First-principles data

rhombohedral Co3NiBeO8 (R3m, rhombohedral) by r2SCAN+U => net magnetic moment μ 0.00 μB per atom